[GGA-PBEsol] O₈SiTi₃ (P2/m), neutral missing oxygen atom (v_O) (site 2 of 4), 48 atoms per supercell (remark: doubtful: the moment doesn't fit the electron count, so bands are partly filled on this k-mesh): computed width of the largest electronic gap close to EF = 1.709 eV, computed energy of the lowest unoccupied state relative to the highest occupied state = 0.000 eV